DFT results

| Crystal | Space group | Theory | Remark | Energy of mixing from YbPtSb and YbAgSb in the F-43m structure [meV/atom] |
|---|---|---|---|---|
| Yb₂AgPtSb₂ | P4̄m2, tetragonal | optB86b-vdW | doubtful: it includes the strain energy of another functional's geometry | 8.138 |